Calculated properties

AuTeI (P2$_1$/c)
functional: HSEsol
calculated direct band gap: 1.55 eV
expt.: optical gap = 0.9 eV (approximate value, spectral reflectance)

NbBr$_5$ (niobium(V) bromide) (P$\bar{1}$), geometry optimized at the r²SCAN+rVV10 level
functional: HSE06 with spin-orbit coupling
calculated direct band gap: 2.36 eV

KNbO$_3$ (potassium metaniobate) (Pm$\bar{3}$m)
functional: optB88-vdW
calculated direct band gap: 2.22 eV

defect stannite HgIn$_2$Te$_4$, geometry optimized at the r²SCAN+rVV10 level
functional: DD-r2SCANH with spin-orbit coupling
calculated direct band gap: 1.06 eV
expt.: band gap = 0.9 eV (defect stannite, single crystal, 300 K, direct, E perpendicular to c, electroreflectance)